DFT results

We ran r2SCAN meta-GGA on an O atom (bonded to 2 In, 1 Ga and 1 Zn at 1.88 to 2.41 Å) in amorphous InGaZnO4 of low density (5.53 g/cm³) (defect-free, quenched sample 3) (remark: such values missed their lab check; a learned potential made the glass) and found that its ¹⁷O quadrupolar coupling constant C_Q is 2.90 MHz and its quadrupolar asymmetry parameter ηQ is 0.24.